First-principles data

Task: estimate the r2SCAN+rVV10 result for a (101)-oriented Al2Ir4Ta3Sb3 surface in P-42m.
Answer: surface energy per unit area 2.13 J m⁻²

Q: What does DFT (r2SCAN) give for the (103) surface of SrAgAlGe2 in I-4m2?
A: The surface energy per unit area is 0.50 J m⁻².

Q: What does r2SCAN+rVV10 give for the (110) surface of Cs3BiSe3 in P213?
A: The surface energy per unit area is 0.26 J m⁻².

Task: estimate the r2SCAN+rVV10 result for a (110)-oriented CuC12As4N12F31 surface in P1 (remark: perhaps lowered by a distortion).
Answer: surface energy per unit area 0.19 J m⁻²

Task: estimate the r2SCAN+rVV10 result for a (121)-oriented RuCaO4 surface in Pbcn.
Answer: surface energy per unit area 0.78 J m⁻²

Task: estimate the DFT (r2SCAN) result for a (010)-oriented CuRhY2As2 surface in Pmmn.
Answer: surface energy per unit area 1.40 J m⁻²

Task: estimate the DFT (r2SCAN) result for a (110)-oriented L21 AlNbFe2 surface (no spin).
Answer: surface energy per unit area 3.02 J m⁻²

Q: What does r2SCAN+rVV10 give for a (0001)-oriented Ta3TiS6 surface in P63/mcm?
A: The surface energy per unit area is 1.15 J m⁻².

Q: What does r2SCAN+rVV10 give for the (111) surface of In5Bi3O in I4/mcm?
A: The surface energy per unit area is 0.51 J m⁻².

Task: estimate the DFT (r2SCAN) result for a (201)-oriented CuPt2B surface in Pnma.
Answer: surface energy per unit area 1.56 J m⁻²

Task: estimate the DFT (r2SCAN) result for the (001) surface of Hf3Zr9O23 in P1 (remark: may be polar).
Answer: surface energy per unit area 1.40 J m⁻²

Task: estimate the DFT (r2SCAN) result for the (301) surface of Li8Mg in I4/mmm.
Answer: surface energy per unit area 0.54 J m⁻²

Q: What does DFT (r2SCAN) give for a (0001)-oriented In2PbSrGe8N14 surface in P3 (remark: may be polar)?
A: The surface energy per unit area is 1.43 J m⁻².

Task: estimate the DFT (r2SCAN) result for the (102) surface of CrCoB in Pnma.
Answer: surface energy per unit area 2.93 J m⁻²

Task: estimate the DFT (r2SCAN) result for a (0001)-oriented Mo2Nb3RbO14 surface in R-3m.
Answer: surface energy per unit area 0.24 J m⁻²

Task: estimate the DFT (r2SCAN) result for a (01-12)-oriented RhF3 surface in R-3c (remark: may be polar).
Answer: surface energy per unit area 1.34 J m⁻²

Q: What does DFT (r2SCAN) give for a (121)-oriented HfThO4 surface in C2/c?
A: The surface energy per unit area is 1.26 J m⁻².

Task: estimate the DFT (r2SCAN) result for a (110)-oriented Ti2GeO6 surface in P-1.
Answer: surface energy per unit area 0.63 J m⁻²

Task: estimate the DFT (r2SCAN) result for a (011)-oriented orthorhombic Ba2SiO4 surface in Pnma.
Answer: surface energy per unit area 0.84 J m⁻²

Q: What does DFT (r2SCAN) give for a (012)-oriented Ti2CrFeLa2Ba2O12 surface in Pm?
A: The surface energy per unit area is 1.21 J m⁻².

Q: What does DFT (r2SCAN) give for a (311)-oriented Cu4PdY surface in F-43m?
A: The surface energy per unit area is 1.54 J m⁻².

Q: What does DFT (r2SCAN) give for the (02-27) surface of Ba3Lu4O9 in R32?
A: The surface energy per unit area is 1.06 J m⁻².

Q: What does r2SCAN+rVV10 give for a (11-20)-oriented Al3ScTe6 surface in P-31c (remark: may be polar)?
A: The surface energy per unit area is 0.44 J m⁻².

Task: estimate the DFT (r2SCAN) result for a (011)-oriented Sc2BaTe4 surface in P2/m.
Answer: surface energy per unit area 0.39 J m⁻²